[r2SCAN0] orthorhombic lead hafnium oxide (Pbam): bulk modulus K = 138 GPa [measured: bulk modulus 142 GPa (orthorhombic perovskite)]